DFT results

When InAs/Al0.3125Ga0.6875As0.5625Sb0.4375 on InP(001) is calculated with HSE06 + SOC, the CBO (Al0.3125Ga0.6875As0.5625Sb0.4375 − InAs) is 0.869 eV, the VBO (InAs − Al0.3125Ga0.6875As0.5625Sb0.4375) is -0.0574 eV, the computed bandgap of InAs is 0.319 eV and the computed bandgap of Al0.3125Ga0.6875As0.5625Sb0.4375 is 1.13 eV.
We ran HSE06 + SOC on InAs/Al0.5Ga0.5As0.125Sb0.875 on InP(001) and found that its CBO (Al0.5Ga0.5As0.125Sb0.875 − InAs) is 1.12 eV, its VBO (InAs − Al0.5Ga0.5As0.125Sb0.875) is -0.424 eV, its computed bandgap of InAs is 0.319 eV and its computed bandgap of Al0.5Ga0.5As0.125Sb0.875 is 1.02 eV.
We ran HSE06 + SOC on the ZnTe/MgS interface, strained to Zn0.03Cd0.97S (001) and found that its CBO (MgS − ZnTe) is -0.242 eV, its VBO (ZnTe − MgS) is 2.54 eV, its computed bandgap of ZnTe is 2.02 eV and its computed bandgap of MgS is 4.32 eV.
When the β-Ga2O3/β-AlGaO3 interface, strained to β-Ga2O3 (−201) is calculated with a dielectric-dependent hybrid + SOC, the CBO (β-AlGaO3 − β-Ga2O3) is 0.850 eV, the computed bandgap of β-Ga2O3 is 5.05 eV and the computed bandgap of β-AlGaO3 is 6.05 eV.
We ran HSE06 + SOC on MgS0.0625Se0.9375/Cd0.8125Mg0.1875S on InP(001) and found that its CBO (Cd0.8125Mg0.1875S − MgS0.0625Se0.9375) is -1.00 eV, its VBO (MgS0.0625Se0.9375 − Cd0.8125Mg0.1875S) is -0.110 eV, its computed bandgap of MgS0.0625Se0.9375 is 3.54 eV and its computed bandgap of Cd0.8125Mg0.1875S is 2.43 eV.
When KNbO3/AgNbO3 on BaHf0.25Ti0.75O3(001) is calculated with a dielectric-dependent hybrid + SOC (remark: this method failed a lab check: barrier for electrons), the CBO (AgNbO3 − KNbO3) is 0.000839 eV.
When the Cd0.3125Hg0.6875Te/CdTe0.9375S0.0625 interface, strained to CdTe (001) is calculated with HSE06 + SOC, the CBO (CdTe0.9375S0.0625 − Cd0.3125Hg0.6875Te) is 0.730 eV, the VBO (Cd0.3125Hg0.6875Te − CdTe0.9375S0.0625) is 0.337 eV, the computed bandgap of Cd0.3125Hg0.6875Te is 0.105 eV and the computed bandgap of CdTe0.9375S0.0625 is 1.17 eV.
When the Cd0.6875Zn0.3125Te/Mg0.75Zn0.25Te interface, strained to Zn0.375Cd0.625Te (001) is calculated with HSE06 + SOC, the CBO (Mg0.75Zn0.25Te − Cd0.6875Zn0.3125Te) is 0.631 eV, the VBO (Cd0.6875Zn0.3125Te − Mg0.75Zn0.25Te) is 0.584 eV, the computed bandgap of Cd0.6875Zn0.3125Te is 1.40 eV and the computed bandgap of Mg0.75Zn0.25Te is 2.62 eV.
When the BiSc0.25Al0.75O3/CaGeO3 interface, strained to LaAlO3 (001) is calculated with a dielectric-dependent hybrid + SOC (remark: this method failed a lab check: barrier for electrons), the CBO (CaGeO3 − BiSc0.25Al0.75O3) is -0.428 eV.
When the In0.1875Ga0.8125As0.5625P0.4375/In0.125Al0.8125Ga0.0625P interface, strained to GaAs (001) is calculated with HSE06 + SOC, the CBO (In0.125Al0.8125Ga0.0625P − In0.1875Ga0.8125As0.5625P0.4375) is -0.218 eV, the VBO (In0.1875Ga0.8125As0.5625P0.4375 − In0.125Al0.8125Ga0.0625P) is 0.642 eV, the computed bandgap of In0.1875Ga0.8125As0.5625P0.4375 is 1.52 eV and the computed bandgap of In0.125Al0.8125Ga0.0625P is 1.95 eV.
When the Ga0.5625In0.4375As/AlSb0.75As0.25 interface, strained to In0.875Al0.125As (001) is calculated with HSE06 + SOC, the CBO (AlSb0.75As0.25 − Ga0.5625In0.4375As) is 1.10 eV, the VBO (Ga0.5625In0.4375As − AlSb0.75As0.25) is 0.0701 eV, the computed bandgap of Ga0.5625In0.4375As is 0.304 eV and the computed bandgap of AlSb0.75As0.25 is 1.47 eV.
We ran HSE06 + SOC on the Ga0.5In0.5As/Al0.625In0.375As interface, strained to In0.375Ga0.625As (001) and found that its CBO (Al0.625In0.375As − Ga0.5In0.5As) is 0.664 eV, its VBO (Ga0.5In0.5As − Al0.625In0.375As) is 0.360 eV, its computed bandgap of Ga0.5In0.5As is 0.708 eV and its computed bandgap of Al0.625In0.375As is 1.73 eV.
We ran HSE06 + SOC on the InAs/AlAs interface, strained to In0.962Ga0.038P (001) and found that its CBO (AlAs − InAs) is 0.791 eV, its VBO (InAs − AlAs) is 0.557 eV, its computed bandgap of InAs is 0.317 eV and its computed bandgap of AlAs is 1.67 eV.
We ran HSE06 + SOC on In0.4375Ga0.5625As0.6875Sb0.3125/AlAs on In0.25Al0.75As(001) and found that its CBO (AlAs − In0.4375Ga0.5625As0.6875Sb0.3125) is 0.376 eV, its VBO (In0.4375Ga0.5625As0.6875Sb0.3125 − AlAs) is 1.04 eV, its computed bandgap of In0.4375Ga0.5625As0.6875Sb0.3125 is 0.413 eV and its computed bandgap of AlAs is 1.82 eV.
We ran HSE06 + SOC on the Ga0.375In0.625As/In0.5Al0.4375Ga0.0625As interface, strained to InP (001) and found that its CBO (In0.5Al0.4375Ga0.0625As − Ga0.375In0.625As) is 0.501 eV, its VBO (Ga0.375In0.625As − In0.5Al0.4375Ga0.0625As) is 0.266 eV, its computed bandgap of Ga0.375In0.625As is 0.536 eV and its computed bandgap of In0.5Al0.4375Ga0.0625As is 1.30 eV.
We ran HSE06 + SOC on the In0.5625Ga0.4375As0.0625Sb0.9375/In0.25Al0.75As0.5Sb0.5 interface, strained to In0.125Al0.875Sb (001) and found that its CBO (In0.25Al0.75As0.5Sb0.5 − In0.5625Ga0.4375As0.0625Sb0.9375) is 0.478 eV, its VBO (In0.5625Ga0.4375As0.0625Sb0.9375 − In0.25Al0.75As0.5Sb0.5) is 0.530 eV, its computed bandgap of In0.5625Ga0.4375As0.0625Sb0.9375 is 0.190 eV and its computed bandgap of In0.25Al0.75As0.5Sb0.5 is 1.20 eV.